DFT results

When Cu₂SiTe₃ (#9) is calculated with HSE06, the mean distance d_avg of the 4 nearest atoms from the Te site is 2.576 Å.
When InSbTe2 (C2/m) is calculated with HSE06, the mean distance d_avg of the 4 nearest atoms from the Te site is 3.043 Å.
We ran PBEsol on CdHgZn2Te4 (Pm) and found that its mean distance d_avg of the 4 nearest atoms from the Te site is 2.723 Å.
When MgZnHg₄Te₆ (#8) is calculated with HSE06, the mean distance d_avg of the 4 nearest atoms from the Te site is 2.805 Å.
When Cs3TeO4F (I4/mcm) is calculated with r2SCAN (remark: doubtful: two programs disagree under PBEsol), the mean distance d_avg of the 4 nearest atoms from the Te site is 1.826 Å.
We ran PBEsol on LiAgHgSiTe4 (Pc) and found that its mean distance d_avg of the 4 nearest atoms from the Te site is 2.703 Å.